Within r²SCAN on HSE06 geometries, a carbon–carbon defect pair (C_B–C_B) in cubic BN in F-43m (charge -1, spin 1/2, about C1 symmetry, nucleus: B with 4 N at 1.55 to 1.59 Å, 2.61 Å from the atom with the most spin) (remark: this charge is never the stable one; in a test radical the isotropic part was over 25% off the all-electron value) is found to have an isotropic ¹¹B hyperfine coupling a of 30.6 MHz and an axial ¹¹B hyperfine coupling b (A∥ = a + 2b) of 2.88 MHz.
A cadmium–boron defect pair (Cd_Ga–B_Ga) in hexagonal GaN (charge 0, spin 1/2, about C1 symmetry, nucleus: B with 4 N at 1.61 to 1.67 Å, part of the defect, 1.61 Å from the atom with the most spin) was studied in DFT-HSE06 (remark: in a test radical the isotropic part was over 25% off the all-electron value), where its isotropic ¹¹B hyperfine coupling a equals -20.0 MHz and its axial ¹¹B hyperfine coupling b (A∥ = a + 2b) equals 2.05 MHz.